DFT (LDA) run on ordered Ge₀.₁₂₅Si₀.₈₇₅ (space group Amm2), As replacing Ge, 1 in 4 (remark: doubtful: it includes the strain energy of another functional's geometry) finished: substitution energy E_sub = 0.27 eV
PET-MAD-S 1.6 (machine-learned potential) run on ordered Hf₀.₇₅Zr₀.₂₅N (space group P4/mmm), Ta replacing Zr, 1 in 4 finished: substitution energy E_sub = 1.85 eV
DFT-PBEsol run on HfSnS₄ (space group Imma), Sb replacing Sn, 1 in 4 finished: substitution energy E_sub = 0.63 eV
PET-OMat-S (machine-learned potential) run on RuPt (space group R-3m), Pd substituting for Ru, under +1% of biaxial strain in the (0001) plane ({111} on the underlying cubic axes), 1 in 16 finished: substitution energy E_sub = -0.12 eV
DFT-PBEsol run on ordered AlAs₀.₈Sb₀.₂ (space group I-4), Si replacing Sb, 1 in 4 (remark: doubtful: it includes the strain energy of another functional's geometry) finished: substitution energy E_sub = 1.33 eV
DFT-PBE run on GeBiSbSe₄, Sn replacing Sb in a sheet, 1 in 4 (remark: doubtful: it includes the strain energy of another functional's geometry) finished: substitution energy E_sub = -0.36 eV
PET-OMat-S (machine-learned potential) run on GeSn₂N₄ (space group Pm), C replacing N (site 8 of 8), 1 in 16 finished: substitution energy E_sub = 2.69 eV
DFT-PBEsol run on RuCuAl₄ (space group I422), Ga replacing Al, 1 in 16 finished: substitution energy E_sub = 0.20 eV
DFT (LDA) run on YScInN₃ (space group Imm2), Ge replacing In, 1 in 5 (remark: doubtful: it includes the strain energy of another functional's geometry) finished: substitution energy E_sub = 0.96 eV
PBE+D3 run on trigonal Te, substitutional Sb atom, 1 in 27 (remark: doubtful) finished: substitution energy E_sub = -0.07 eV
r²SCAN+D3(BJ) run on InGa2AlAs4 (space group R3m), Ru substituting for Ga (site 1 of 4), 1 in 12 (remark: doubtful: it includes the strain energy of another functional's geometry) finished: substitution energy E_sub = 2.27 eV
r²SCAN+SOC run on MgCd2Zn3O6 (space group Cm), Sn substituting for Cd (site 2 of 2), 1 in 6 (remark: doubtful: it includes the strain energy of another functional's geometry) finished: substitution energy E_sub = 0.18 eV